DFT results

BaSrCa2Cu2N2 [Amm2] was studied in DFT-r2SCAN, where its G_VRH equals 26.91 GPa, its Young's modulus (Voigt–Reuss–Hill average) equals 67.43 GPa, its mixing energy relative to SrCaCuN and BaCaCuN in the Cmcm structure equals 3.060 meV/atom, its Poisson's ratio ν_H in the Hill approximation equals 0.253, its polycrystalline P-wave velocity equals 4.375 km s⁻¹ and its transverse wave speed c_T in a polycrystalline solid equals 2.516 km s⁻¹. Within HSE06+D3, LaPtI [P-3m1] is found to have a theoretical band gap of 1.38 eV. Within DFT-PBEsol, Cu₈P [I4/mmm] is found to have a D(E) averaged from about 0.2 eV below to about 0.2 eV above E_F of 0.323 states/eV per atom, a G_VRH of 48.76 GPa, a Young's modulus (Voigt–Reuss–Hill average) of 133.2 GPa, a C11 of 252.0 GPa, a C12 of 101.2 GPa and a C13 of 144.7 GPa. Within rev-vdW-DF2, S₄SnTa [P2₁/m] is found to have a D(E) averaged from about 0.4 eV below to about 0.4 eV above E_F of 0.266 states/eV per atom. Within DFT-HSE06, a Ta substitutional on Fe in FeSi₂ [P4/mmm] (1 in 8) is found to have a D(E) averaged from about 0.4 eV below to about 0.4 eV above E_F of 0.178 states/eV per atom. As measured, InSe (R3m) has a smallest direct gap of 1.35 eV (rhombohedral). Within PBEsol+D3, γ-InSe [R3m] is found to have a theoretical lowest direct band-gap energy E_dir of 0.202 eV. Within DFT-r2SCAN, the (112̄0) Ge₂IrMg₄Rh surface [P6̄m2] (10.7 Å film) is found to have a WF of 4.26 eV. Within PBEsol+DMFT, a Nb substitutional on Cd in hexagonal CdSe (25% Nb) is found to have a largest persistent d-electron local moment in the paramagnet of 2.150 μB and a largest unscreened (instantaneous) d-shell local moment of 2.542 μB. MgO₁₆P₄Sn₂Zn [C2/m] was studied in DFT-r2SCAN, where its Mg–neighbour distance averaged over the 6 closest atoms equals 2.125 Å and its Zn–neighbour distance averaged over the 6 closest atoms equals 2.151 Å. Within DFT-r2SCAN, the (101) surface of MgTaN2 [I41/amd] (11.5 Å film) is found to have a ⟨d_NN⟩ of 2.084 Å, a height difference between the highest and lowest nuclei in the film of 10.79 Å and a minimum interatomic distance of 1.900 Å. A W substitutional on Mo (site 1 of 2) in alpha-MoNiO₄ (1 in 4) was studied in r2SCAN+rVV10, where its substitution energy equals -0.75 eV. In substituting for B in BN [F-43m] (1 in 27) was studied in PBEsol+D3 (remark: doubtful: it includes the strain energy of another functional's geometry), where its substitution energy equals 10.62 eV. Within HSE12s+SOC, Al₂GaInO₆ [C2/c] is found to have a theoretical band gap of 3.89 eV. Within r2SCAN+SOC, the (11-20) surface of Hf2Ta2C3 [R3m] (8.0 Å film) is found to have a WF of 3.48 eV. Within DFT-r2SCAN, the (001) BLaNRh surface [P4/nmm] (7.5 Å film) is found to have a theoretical band gap of 0.00 eV. Measurements on S3Sc2 (Fddd) find a band gap of 2.8 eV. Within HISS, S₃Sc₂ [Fddd] is found to have a theoretical lowest direct band-gap energy E_dir of 2.520 eV. The (10-10) surface of Zr3CoAl3Sn2 [P-62m] (12.1 Å film) was studied in HSEsol, where its D(E) averaged from about 0.2 eV below to about 0.2 eV above E_F equals 0.330 states/eV per atom, its degree of spin polarisation around E_F equals 11.41 % and its largest on-site spin moment equals 1.235 μB. Within DFT-HSE06, a neutral S vacancy defect (next to 3 Cd and 1 Mg) in Cd₃Mg₃S₄Te₂ [Pm] (24-atom cell, from the pure elements) (remark: doubtful: it includes the strain energy of another functional's geometry) is found to have a ΔE_f of 3.01 eV. Within DFT-HSE06, the (010) CrTiV₄ surface [C2/m] (10.4 Å film) (remark: doubtful: it includes the strain energy of another functional's geometry) is found to have a surface energy γ of 2.45 J/m². MoNbS₆W [P3m1] was studied in mBEEF, where its D(E) averaged from about 0.4 eV below to about 0.4 eV above E_F equals 0.252 states/eV per atom. Ag₂F₈Ti [P3̄m1] was studied in SevenNet-0 (machine-learned potential), where its atomic volume equals 14.7 Å3/atom. the (010) Ag₂CaF₈Zn surface [C2/m] (6.9 Å film) was studied in DFT (LDA), where its E_vac − E_CBM equals 7.98 eV. Within optB88-vdW, a neutral Ag-on-Al antisite (site 3 of 6) in AgAl₆Cu₂Ni [Cm] (30-atom cell, from the pure elements) (remark: doubtful: it includes the strain energy of another functional's geometry) is found to have a ΔE_f of 0.21 eV. A neutral Sc vacancy defect (next to 2 Pt) in In₄IrPtSc₂ [Amm2] (24-atom cell) was studied in DFT-PBEsol, where its D(E) averaged from about 0.4 eV below to about 0.4 eV above E_F equals 0.496 states/eV per atom.